First-principles data

- magnesium lanthanum silicide (Mg₄LaSi₃) (P4/mmm): LDA calculated band gap 0.00 eV
- LiHSe (Cc), +1.6% uniaxial strain along [001]: HSE06 calculated band gap 3.88 eV
- calcium lanthanum zinc arsenide (CaLaZn₂As₂) (P3̄m1): WC calculated band gap 0.00 eV
- rubidium auride (Fm3̄m), with the lattice vectors of CsAu: LDA calculated band gap 2.05 eV
- silicon carbide (Cmmm): rev-vdW-DF2 calculated band gap 0.00 eV [lab value: SiC (6H, P63mc): band gap = 3.05 eV (298 K)]
- silver indium telluride (I4̄2m), -0.5% (110) biaxial strain: HSE06 calculated band gap 1.71 eV [lab value: unstrained AgInTe2 (I-42d): band gap = 0.99 eV (300 K, indirect, absorption)]
- η-manganese(II) nitride (I4/mmm), +3% equibiaxial strain in (001), other strain components zero: AM05 calculated band gap 0.00 eV
- magnesium mercury zinc selenide (MgHgZn₂Se₄) (P4̄m2), -3% (001) biaxial strain: r²SCAN50 (remark: doubtful: differences from other cells or methods may come from unequal k-meshes, smearings or other settings) calculated band gap 4.03 eV
- aluminium telluride (I4₁md): HSE06 calculated band gap 2.32 eV [lab value: Al2Te3 (phase not stated): band gap = 2.5 eV]
- silver thorium bromide (Ag₂ThBr₆) (P3̄1m): optB88-vdW calculated band gap 2.66 eV
- magnesium calcium oxide (MgCaO₂) (Pmmn): vdW-DF-C09 calculated band gap 4.28 eV
- strontium yttrium silver selenide (Sr₂YAgSe₄) (P2/m), pressure: 8 GPa: DD-PBE0 calculated band gap 1.32 eV